When an O atom (bonded to 2 Ga and 1 Zn; 2.94 Å from the defect) at an O vacancy holding one H (charge -1; as H on metal; the missing O was bonded to 1 In, 2 Ga and 1 Zn; nearest metals Zn at 2.1 Å, In at 2.2 Å, Ga at 2.2 Å, Ga at 2.8 Å and Zn at 3.1 Å) in amorphous In-Ga-Zn oxide (In:Ga:Zn = 1:4:1) is calculated with DFT-r2SCAN (remark: not checked against measurements; a learned potential made the glass; it may ionize in a larger cell; metals trap two of the electrons, and in HSE06 such forms are almost never as stable as charge +1; without the cell's charged background, about 0.2 eV higher per unit of positive charge; with the core hole its sign may differ), the O 1s binding energy shift in the initial-state approximation, relative to the O mean in the pristine film is 0.21 eV and the initial-state O 1s core-level shift (CLS) from the same atom's binding energy in the pristine structure is 0.12 eV.
We ran DFT-r2SCAN on an O atom (bonded to 3 Ga and 1 Zn; to 2 Ga and 1 Zn without the defect; 2.57 Å from the defect) at an O vacancy with one H 2.4 Å away (charge -1; as H on metal; the missing O was bonded to 2 Ga and 1 Zn; the metals nearest to the vacant site are Ga at 1.5 Å, Zn at 1.7 Å, Ga at 2.1 Å, Ga at 2.6 Å and Ga at 2.9 Å) in a-GaZnO (Ga:Zn = 5:1) (remark: not checked against measurements; a learned potential made the glass; metals trap two of the electrons; without the cell's charged background, about 0.2 eV higher per unit of positive charge; with the core hole its sign may differ) and found that its O 1s binding energy shift in the initial-state approximation, relative to the O mean in the pristine film is 0.35 eV and its initial-state O 1s core-level shift (CLS) from the same atom's binding energy in the pristine structure is 0.35 eV.
When an O atom (bonded to 3 Ga; 3.04 Å from the defect) at an O vacancy (charge 0; the missing O was bonded to 3 Ga; nearest metals Ga at 1.4 Å, Ga at 1.7 Å, Ga at 2.3 Å, Ga at 3.0 Å and Ga at 3.6 Å) in amorphous-phase Ga2O3 is calculated with DFT-r2SCAN (remark: not checked against measurements; a learned potential made the glass; with the core hole its sign may differ), the O 1s binding energy shift in the initial-state approximation, relative to the O mean in the pristine film is 0.54 eV and the initial-state O 1s core-level shift (CLS) from the same atom's binding energy in the pristine structure is 0.22 eV.
We ran DFT-r2SCAN on an O atom (bonded to 2 Ga and 1 Zn; 1.85 Å from the defect) at interstitial H (charge +1; as a hydroxyl; nearest metals Zn at 2.4 Å, Zn at 2.4 Å, Zn at 2.5 Å, In at 2.8 Å and Ga at 2.8 Å) in amorphous In-Ga-Zn-O (In:Ga:Zn = 1:3:6) (remark: not checked against measurements; a learned potential made the glass; includes a lasting rearrangement of the glass; without the cell's charged background, about 0.2 eV higher per unit of positive charge; with the core hole its sign may differ) and found that its O 1s binding energy shift in the initial-state approximation, relative to the O mean in the pristine film is -0.30 eV and its initial-state O 1s core-level shift (CLS) from the same atom's binding energy in the pristine structure is -0.11 eV.
When an O atom (bonded to 2 Ga and 1 Zn; 2.70 Å from the defect) at interstitial H (charge -1; as a hydroxyl; nearest metals Zn at 2.2 Å, Zn at 2.3 Å, Ga at 2.4 Å, Ga at 2.5 Å and Zn at 2.6 Å) in amorphous Ga-Zn oxide (Ga:Zn = 1:1) is calculated with DFT-r2SCAN (remark: not checked against measurements; a learned potential made the glass; metals trap two of the electrons; includes a lasting rearrangement of the glass; without the cell's charged background, about 0.2 eV higher per unit of positive charge; with the core hole its sign may differ), the O 1s binding energy shift in the initial-state approximation, relative to the O mean in the pristine film is -0.13 eV and the initial-state O 1s core-level shift (CLS) from the same atom's binding energy in the pristine structure is 0.34 eV.
When an O atom (bonded to 2 Ga and 1 Zn; 3.91 Å from the defect) at interstitial H (charge +1; as a hydroxyl; nearest metals Zn at 2.3 Å, Ga at 2.4 Å, Zn at 2.8 Å, Ga at 3.0 Å and Ga at 3.1 Å) in a-GaZnO (Ga:Zn = 2:1) is calculated with DFT-r2SCAN (remark: not checked against measurements; a learned potential made the glass; without the cell's charged background, about 0.2 eV higher per unit of positive charge; with the core hole its sign may differ), the O 1s binding energy shift in the initial-state approximation, relative to the O mean in the pristine film is -0.06 eV and the initial-state O 1s core-level shift (CLS) from the same atom's binding energy in the pristine structure is -0.01 eV.
We ran DFT-r2SCAN on an O atom (bonded to 1 Ga and 2 Zn; to 1 Ga and 3 Zn without the defect; 3.60 Å from the defect) at interstitial H (charge +1; as a hydroxyl; nearest metals Zn at 2.4 Å, Zn at 2.5 Å, Zn at 2.5 Å, Zn at 2.6 Å and Zn at 2.8 Å) in a-GaZnO (Ga:Zn = 1:5) (remark: not checked against measurements; a learned potential made the glass; includes a lasting rearrangement of the glass; without the cell's charged background, about 0.2 eV higher per unit of positive charge; with the core hole its sign may differ) and found that its O 1s binding energy shift in the initial-state approximation, relative to the O mean in the pristine film is 0.08 eV and its initial-state O 1s core-level shift (CLS) from the same atom's binding energy in the pristine structure is -0.18 eV.
When an O atom (bonded to 1 In, 1 Ga and 1 Zn; 2.92 Å from the defect) at an O vacancy holding one H (charge -1; as H on metal; the missing O was bonded to 2 In and 2 Ga; nearest metals Ga at 1.7 Å, Ga at 1.9 Å, In at 2.9 Å, In at 3.4 Å and In at 3.4 Å) in amorphous In-Ga-Zn oxide (In:Ga:Zn = 3:2:1) is calculated with DFT-r2SCAN (remark: not checked against measurements; a learned potential made the glass; it may ionize in a larger cell; metals trap two of the electrons, and in HSE06 such forms are almost never as stable as charge +1; includes a lasting rearrangement of the glass; without the cell's charged background, about 0.2 eV higher per unit of positive charge; with the core hole its sign may differ), the O 1s binding energy shift in the initial-state approximation, relative to the O mean in the pristine film is -0.04 eV and the initial-state O 1s core-level shift (CLS) from the same atom's binding energy in the pristine structure is 0.17 eV.
When an O atom (bonded to 4 Zn; 3.57 Å from the defect) at an O vacancy with one H 4.3 Å away (charge -1; as H on metal; the missing O was bonded to 2 In and 2 Zn; the metals nearest to the vacant site are In at 1.7 Å, Zn at 1.9 Å, Zn at 2.0 Å, Zn at 2.6 Å and Zn at 3.3 Å) in amorphous In-Ga-Zn-O (In:Ga:Zn = 1:1:2) is calculated with DFT-r2SCAN (remark: not checked against measurements; a learned potential made the glass; it may ionize in a larger cell; metals trap two of the electrons, and in HSE06 such forms are almost never as stable as charge +1; includes a lasting rearrangement of the glass; without the cell's charged background, about 0.2 eV higher per unit of positive charge; with the core hole its sign may differ), the O 1s binding energy shift in the initial-state approximation, relative to the O mean in the pristine film is 0.19 eV and the initial-state O 1s core-level shift (CLS) from the same atom's binding energy in the pristine structure is 0.33 eV.
When an O atom (bonded to 3 In; 3.57 Å from the defect) at interstitial H (charge -1; as H on metal; nearest metals In at 1.8 Å, In at 2.3 Å, Ga at 2.4 Å, Ga at 2.6 Å and Ga at 2.9 Å) in a-InGaO (In:Ga = 3:1) is calculated with DFT-r2SCAN (remark: not checked against measurements; a learned potential made the glass; it may ionize in a larger cell; usually not the lowest form at this charge; without the cell's charged background, about 0.2 eV higher per unit of positive charge; with the core hole its sign may differ), the O 1s binding energy shift in the initial-state approximation, relative to the O mean in the pristine film is -0.41 eV and the initial-state O 1s core-level shift (CLS) from the same atom's binding energy in the pristine structure is -0.05 eV.
When an O atom (bonded to 2 Ga and 1 Zn; 3.61 Å from the defect) (the higher in shift of 2 such) at an O vacancy (charge +2; the missing O was bonded to 4 Zn; nearest metals Zn at 2.2 Å, Zn at 2.6 Å, Zn at 2.8 Å, Ga at 3.1 Å and Zn at 3.3 Å) in amorphous Ga-Zn oxide (Ga:Zn = 1:2) is calculated with DFT-r2SCAN (remark: not checked against measurements; a learned potential made the glass; includes a lasting rearrangement of the glass; without the cell's charged background, about 0.2 eV higher per unit of positive charge; with the core hole its sign may differ), the O 1s binding energy shift in the initial-state approximation, relative to the O mean in the pristine film is -0.03 eV and the initial-state O 1s core-level shift (CLS) from the same atom's binding energy in the pristine structure is -0.12 eV.
We ran DFT-r2SCAN on an O atom (bonded to 1 In and 3 Zn; 3.44 Å from the defect) at an O vacancy holding two H (charge +2; as one H on metal and a hydroxyl; the missing O was bonded to 1 In and 3 Zn; nearest metals In at 1.9 Å, Zn at 2.2 Å, Zn at 2.2 Å, Zn at 2.3 Å and In at 3.3 Å) in amorphous In-Zn oxide (In:Zn = 1:3) (remark: not checked against measurements; a learned potential made the glass; without the cell's charged background, about 0.2 eV higher per unit of positive charge; with the core hole its sign may differ) and found that its O 1s binding energy shift in the initial-state approximation, relative to the O mean in the pristine film is 0.17 eV and its initial-state O 1s core-level shift (CLS) from the same atom's binding energy in the pristine structure is 0.35 eV.
We ran DFT-r2SCAN on an O atom (bonded to 2 In, 1 Ga and 1 Zn; 2.31 Å from the defect) at interstitial H (charge -1; as a hydroxyl; nearest metals Zn at 2.4 Å, Zn at 2.4 Å, In at 2.6 Å, In at 2.7 Å and Ga at 3.1 Å) in amorphous In-Ga-Zn-O (In:Ga:Zn = 5:1:6) (remark: not checked against measurements; a learned potential made the glass; it may ionize in a larger cell; metals trap two of the electrons, and in HSE06 such forms are almost never as stable as charge +1; without the cell's charged background, about 0.2 eV higher per unit of positive charge; with the core hole its sign may differ) and found that its O 1s binding energy shift in the initial-state approximation, relative to the O mean in the pristine film is 0.27 eV and its initial-state O 1s core-level shift (CLS) from the same atom's binding energy in the pristine structure is -0.24 eV.
We ran DFT-r2SCAN on an O atom (bonded to 1 In and 2 Ga; 3.66 Å from the defect) at an O vacancy with one H 2.4 Å away (charge -1; as H on metal; the missing O was bonded to 1 In and 2 Ga; the metals nearest to the vacant site are Ga at 1.3 Å, In at 1.9 Å, Ga at 2.2 Å, Ga at 3.6 Å and In at 3.6 Å) in amorphous In-Ga oxide (In:Ga = 1:1) (remark: not checked against measurements; a learned potential made the glass; metals trap two of the electrons, and in HSE06 such forms are almost never as stable as charge +1; without the cell's charged background, about 0.2 eV higher per unit of positive charge; with the core hole its sign may differ) and found that its O 1s binding energy shift in the initial-state approximation, relative to the O mean in the pristine film is 0.23 eV and its initial-state O 1s core-level shift (CLS) from the same atom's binding energy in the pristine structure is -0.21 eV.
We ran DFT-r2SCAN on an O atom (bonded to 1 In and 2 Ga; 2.64 Å from the defect) at an O vacancy with one H 3.7 Å away (charge +1; as H on metal; the missing O was bonded to 3 In and 2 Zn; the metals nearest to the vacant site are Zn at 2.2 Å, In at 2.2 Å, In at 2.3 Å, In at 2.5 Å and Zn at 2.5 Å) in amorphous In-Ga-Zn-O (In:Ga:Zn = 2:1:3) (remark: not checked against measurements; a learned potential made the glass; without the cell's charged background, about 0.2 eV higher per unit of positive charge; with the core hole its sign may differ) and found that its O 1s binding energy shift in the initial-state approximation, relative to the O mean in the pristine film is 0.01 eV and its initial-state O 1s core-level shift (CLS) from the same atom's binding energy in the pristine structure is -0.26 eV.
We ran DFT-r2SCAN on an O atom (bonded to 1 In, 1 Ga and 1 Zn; 3.93 Å from the defect) at an O vacancy holding one H (charge -1; as H on metal; the missing O was bonded to 3 In and 1 Zn; nearest metals In at 2.1 Å, In at 2.1 Å, In at 2.4 Å, Zn at 2.4 Å and Zn at 3.0 Å) in amorphous-phase InGaZnO4 (remark: not checked against measurements; a learned potential made the glass; it may ionize in a larger cell; metals trap two of the electrons, and in HSE06 such forms are almost never as stable as charge +1; without the cell's charged background, about 0.2 eV higher per unit of positive charge; with the core hole its sign may differ) and found that its O 1s binding energy shift in the initial-state approximation, relative to the O mean in the pristine film is 0.22 eV and its initial-state O 1s core-level shift (CLS) from the same atom's binding energy in the pristine structure is 0.01 eV.